Within OFR2, intermetallic La2AgAl7 (P-4m2) is found to have a density of states within about 0.4 eV of the Fermi level of 0.371 states/eV per atom.
Within PBEsol, Ga substituting for Si (3-fold site) in La2CuSi2 (C2/m) (1 in 12) is found to have a density of states within about 0.4 eV of the Fermi level of 0.649 states/eV per atom.
Within r²SCAN, an intermetallic Ir5Rh(110) slab (Amm2) (6.9 Å thin film) is found to have a density of states within about 0.2 eV of the Fermi level of 1.188 states/eV per atom.
intermetallic Ta2Re3W2 (Cm) was studied in r²SCAN+SOC, where its density of states within about 0.4 eV of the Fermi level equals 0.533 states/eV per atom.
Within r²SCAN, a neutral W-on-Ti antisite (site 1 of 2) in Ti2TaW2N5 (P3m1) (40-atom cell) is found to have a density of states within about 0.4 eV of the Fermi level of 0.384 states/eV per atom.
Within r²SCAN+D3(BJ), WSSe (Pmma) (remark: doubtful) is found to have a mean electron effective mass of 0.49 electron masses.
Within PBEsol, the (11-20) surface plane of CsRbO (cesium rubidium oxide) (R3m) (8.2 Å thin film) is found to have a mean distance to the nearest neighbour of 2.571 Å, a distance between the film's outermost nuclei of 6.694 Å and a shortest distance between two atoms of 2.504 Å.
CdZnO2 (cadmium zinc oxide) (Pna21) was studied in MACE-MPA-0+D3(BJ) (machine-learned potential), where its volume equals 14.2 Å³ per atom.
RbKAgAs (rubidium potassium silver arsenide) (P21/m) was studied in PBEsol, where its formation energy equals -0.36 eV per atom.
La3PdGa3Ge2 (P-62m) was studied in r²SCAN, where its formation energy equals -0.82 eV per atom.
Within HSE06, a Cu atom occupying an Al lattice site (CuAl) in rhombohedral perovskite BiAlO3 (sublattice concentration 1/8) is found to have a computed widest gap near the Fermi level of 2.118 eV, a computed gap between filled and empty levels of 1.963 eV, a net spin moment of the cell of 2 μB and a largest spin moment on one atom of 1.036 μB.
an intermetallic Ru2CuAl3(100) slab (P4/nmm) (10.6 Å thin film) was studied in LDA (remark: doubtful: it includes the strain energy of another functional's geometry), where its surface energy equals 2.26 J/m².
A (11-20) film of BaAg2Al (about 11 Å thick (on the ordered crystal's own axes), with Au for the outermost Ag) was studied in HSE06, where its density of states within about 0.2 eV of the Fermi level equals 0.603 states/eV per atom.
A neutral F vacancy (VF) (site 2 of 6) in a sheet of MnAs2F12 (45-atom simulation cell) was studied in PBEsol (remark: doubtful), where its ionization potential equals 7.89 eV.
Within N12, the (11-20) surface plane of Zr2NiP2 (zirconium nickel phosphide) (P63/mmc) (3.7 Å thin film) is found to have a work function of 3.75 eV.
Sn2Si3Ge2C (Pm) was studied in PBEsol, where its volume equals 21.0 Å³ per atom.
Within HSE06, intermetallic Mg14ZrAl (Amm2) is found to have a density of states within about 0.4 eV of the Fermi level of 0.414 states/eV per atom.
Within r²SCAN+D3(BJ), a neutral Bi vacancy (VBi) (next to 6 S) in Bi3TeS2 (P-3m1) (48-atom simulation cell) is found to have a computed gap between filled and empty levels of 0.000 eV.
Within r²SCAN+rVV10, WMoTe4 (tungsten molybdenum telluride) (Cmm2) is found to have a volume of 26.3 Å³ per atom.
A neutral interstitial H atom (H_i) in lithium chloride (LiCl) (P63/mmc) (48-atom simulation cell) was studied in r²SCAN, where its net spin moment of the cell equals 1 μB and its largest spin moment on one atom equals 0.590 μB.
A (100)-oriented film of Sr4Sb2N (around 10 Å in thickness, indices relative to the ordered structure's axes, outermost Sb exchanged for P) was studied in PBEsol, where its density of states within about 0.2 eV of the Fermi level equals 1.048 states/eV per atom.
Within optB88-vdW, MoPAs (C2/m) is found to have a density of states within about 0.4 eV of the Fermi level of 0.324 states/eV per atom.
VWRh6 (P-6m2) was studied in GAM, where its density of states within about 0.4 eV of the Fermi level equals 0.765 states/eV per atom.
Within OFR2, a neutral O vacancy in La5B2N4O2 (P-1) (26-atom cell) is found to have a density of states within about 0.4 eV of the Fermi level of 0.305 states/eV per atom.
Within r²SCAN+D3(BJ)-ATM, a neutral Cs vacancy (VCs) in Cs2ZnS2 (cesium zinc sulfide) (Ibam) (30-atom cell, chemical potentials of the pure elements) is found to have a formation energy of 3.39 eV.
Within PBEsol, a Hg atom occupying an Al lattice site (HgAl) (3-fold site) in Ga2Al2N3P (R3m) (sublattice concentration 1/8) is found to have a density of states within about 0.4 eV of the Fermi level of 0.057 states/eV per atom.
Within MACE-MPA-0 (machine-learned potential), a neutral Sb-on-P antisite (SbP) in Sc6AsP2Sb3 (C2/m) (36-atom cell, chemical potentials of the pure elements) is found to have a formation energy of 1.39 eV.
A (100)-oriented film of intermetallic TiNb2Ga2 (≈14-Å-thick layer, indices in the ordered crystal's lattice basis) was studied in PBEsol, where its computed band gap equals 0.00 eV.
Within LAK, a free-standing 2D crystal of Pd2GeO6 is found to have an ionization potential of 8.27 eV.
intermetallic YGa2 (P6/mmm) was studied in SevenNet-0 (machine-learned potential), where its bulk modulus equals 76 GPa.
As measured, bulk LuCu2Si2 (I4/mmm) has a band gap of 0 eV (a metal, no gap). The (100) surface plane of LuCu2Si2 (lutetium copper silicide) (I4/mmm) (3.9 Å thin film) was studied in PBEsol, where its computed band gap equals 0.00 eV.
A Si atom occupying a Ga lattice site (SiGa) in intermetallic Co5Ni2Ga (Amm2) (sublattice concentration 1/4) was studied in PET-OMat-S (machine-learned potential), where its substitution energy equals -0.72 eV.